Simulation summary

r2SCAN-L predicts that orthorhombic tungsten monoboride (-1.2% [010] uniaxial strain) has a near-Fermi-level density of states (DOS, window half-width ≈ 0.2 eV) of 0.390 states/eV per atom, an average electron speed at the Fermi level of 6.685 10⁵ m/s, a strain-induced change in total energy of 1.952 meV per atom and a uniaxial stress σ (positive in tension) of -4.829 GPa. LAK gives TiSiO4 [P2/c] (remark: doubtful: it includes the strain energy of another functional's geometry) a formation energy per atom of -3.06 eV/atom. r2SCAN+D3(BJ) gives monoclinic ZrHfS2Te2 [Cm] a lowest optical-branch frequency at the BZ center (negative for an imaginary mode) of 63.11 cm^-1. PBEsol+DMFT predicts that tetragonal AlRu2Sc3 [P4/mmm] has a largest local d moment surviving at long times in the paramagnet of 0.000 μ_B, a largest instantaneous d-shell magnetic moment of 1.437 μ_B and a mass enhancement m*/m of 1.048. evGW0@r2SCAN gives monoclinic Cd4SSe3 [Pm] (-1.6% (001) biaxial strain) a calculated electronic band gap of 1.53 eV. DFT-PBEsol gives tetragonal Pb2SeTe [P4/nmm] (remark: without LO-TO splitting) a highest-frequency Γ mode without LO–TO splitting of 121 cm^-1. TASK gives rhombohedral HgCd4SSe4 [R3m] a calculated electronic band gap of 1.15 eV. r2SCAN-L predicts that tetragonal Ge3S2Se [P4/mmm] (remark: doubtful: it includes the strain energy of another functional's geometry) has a formation energy per atom of -0.16 eV/atom. hybrid DFT (HSE06) predicts that tetragonal Ga3AlP2N2 [I4/mmm] has a near-Fermi-level density of states (DOS, window half-width ≈ 0.4 eV) of 0.250 states/eV per atom and a largest normal-mode wavenumber at the simulation cell's Brillouin-zone center of 450.6 cm^-1. DFT-PBEsol predicts that orthorhombic In2AlCo6Hf3 [Immm] has a magnetization M of 0.25 μB per atom. DFT (r2SCAN) gives D019 MoCo3 [P63/mmc] a near-Fermi-level density of states (DOS, window half-width ≈ 0.2 eV) of 0.628 states/eV per atom, a spin polarisation of the electronic states near the Fermi level of 21.50 % and a largest atomic spin magnetic moment of 0.817 μ_B. rVV10 predicts that rhombohedral Zr3S2Se4 [R3] (under 1.5 GPa pressure) (remark: without LO-TO splitting) has a highest-frequency Γ mode without LO–TO splitting of 295 cm^-1. DFT-PBEsol gives tetragonal AuZr4Hf [P4/mmm] a near-Fermi-level density of states (DOS, window half-width ≈ 0.2 eV) of 1.056 states/eV per atom, a Hill shear modulus of 40.19 GPa, an aggregate Young's modulus Y (VRH) of 107.7 GPa, an elastic constant C11 of 168.8 GPa, an elastic constant C12 of 58.76 GPa and an elastic constant C13 of 102.5 GPa. hybrid DFT (HSE06) gives rhombohedral LuKO2 [R-3m] a lowest optical-branch frequency at the BZ center (negative for an imaginary mode) of 100.5 cm^-1. DFT (r2SCAN) predicts that trigonal Sc2S [P-3m1] (+3.6% strain along [1-100], no Poisson relaxation) has a lowest optical-branch frequency at the BZ center (negative for an imaginary mode) of 165.5 cm^-1. SCAN+rVV10 gives SrAg3Ga2 [P6/mmm] an average volume per atom of 20.2 Å³/atom.